Zn3MgS4 in #121, electrons as charge carriers
functional: r2SCAN+SOC
absolute Seebeck coefficient S(T = 600 K) at doping level N = 1e+18 cm⁻³: -391 uV/K
absolute Seebeck coefficient S(T = 600 K) at doping level N = 1e+19 cm⁻³: -202 uV/K
absolute Seebeck coefficient S(T = 600 K) at doping level N = 1e+20 cm⁻³: -66 uV/K

BS2F3 in #15, electrons as charge carriers
functional: r2SCAN+SOC
absolute Seebeck coefficient S(T = 600 K) at doping level N = 1e+18 cm⁻³: -761 uV/K
absolute Seebeck coefficient S(T = 600 K) at doping level N = 1e+19 cm⁻³: -562 uV/K
absolute Seebeck coefficient S(T = 600 K) at doping level N = 1e+20 cm⁻³: -364 uV/K
absolute Seebeck coefficient S(T = 600 K) at doping level N = 1e+21 cm⁻³: -171 uV/K

tetragonal arsenic anhydride, mobile holes (h⁺)
functional: r2SCAN+SOC
remark: The holes are so heavy that they may hop rather than move in bands, which the calculation assumes
absolute Seebeck coefficient S(T = 600 K) at doping level N = 1e+18 cm⁻³: 763 uV/K
absolute Seebeck coefficient S(T = 600 K) at doping level N = 1e+19 cm⁻³: 565 uV/K
absolute Seebeck coefficient S(T = 600 K) at doping level N = 1e+20 cm⁻³: 368 uV/K
absolute Seebeck coefficient S(T = 600 K) at doping level N = 1e+21 cm⁻³: 177 uV/K

K2Li(NH2)3 in P42/m, holes
functional: r2SCAN+SOC
remark: The holes are so heavy that they may hop rather than move in bands, which the calculation assumes
absolute Seebeck coefficient S(T = 600 K) at doping level N = 1e+18 cm⁻³: 823 uV/K
absolute Seebeck coefficient S(T = 600 K) at doping level N = 1e+19 cm⁻³: 624 uV/K
absolute Seebeck coefficient S(T = 600 K) at doping level N = 1e+20 cm⁻³: 426 uV/K
absolute Seebeck coefficient S(T = 600 K) at doping level N = 1e+21 cm⁻³: 227 uV/K

K3BP2 in #15, mobile holes (h⁺)
functional: HSE06+SOC
absolute Seebeck coefficient S(T = 600 K) at doping level N = 1e+18 cm⁻³: 695 uV/K
absolute Seebeck coefficient S(T = 600 K) at doping level N = 1e+19 cm⁻³: 497 uV/K
absolute Seebeck coefficient S(T = 600 K) at doping level N = 1e+20 cm⁻³: 304 uV/K
absolute Seebeck coefficient S(T = 600 K) at doping level N = 1e+21 cm⁻³: 133 uV/K

maricite-type VMgAgO4, mobile holes (h⁺)
functional: HSE06+SOC
absolute Seebeck coefficient S(T = 600 K) at doping level N = 1e+18 cm⁻³: 821 uV/K
absolute Seebeck coefficient S(T = 600 K) at doping level N = 1e+19 cm⁻³: 623 uV/K
absolute Seebeck coefficient S(T = 600 K) at doping level N = 1e+20 cm⁻³: 424 uV/K
absolute Seebeck coefficient S(T = 600 K) at doping level N = 1e+21 cm⁻³: 227 uV/K

KZn4Sb3O12 in R3, electrons
functional: r2SCAN+SOC
absolute Seebeck coefficient S(T = 600 K) at doping level N = 1e+18 cm⁻³: -424 uV/K
absolute Seebeck coefficient S(T = 600 K) at doping level N = 1e+19 cm⁻³: -232 uV/K
absolute Seebeck coefficient S(T = 600 K) at doping level N = 1e+20 cm⁻³: -81 uV/K

TiMgN2 in #166, electrons as charge carriers
functional: r2SCAN+SOC
remark: The undoped crystal's own electrons and holes change the coefficient by 10 μV/K or more up to 10¹⁸ per cm³ at 600 K and up to 10¹⁹ at 900 K, and the second set's often at heavier doping and lower temperature too. Those values hang on the gap, and on giving electrons and holes the same relaxation time. r2SCAN usually makes a gap too narrow. HSE06 gives these bands a gap of 1.27 eV
absolute Seebeck coefficient S(T = 600 K) at doping level N = 1e+18 cm⁻³: -570 uV/K
absolute Seebeck coefficient S(T = 600 K) at doping level N = 1e+19 cm⁻³: -421 uV/K
absolute Seebeck coefficient S(T = 600 K) at doping level N = 1e+20 cm⁻³: -230 uV/K
absolute Seebeck coefficient S(T = 600 K) at doping level N = 1e+21 cm⁻³: -82 uV/K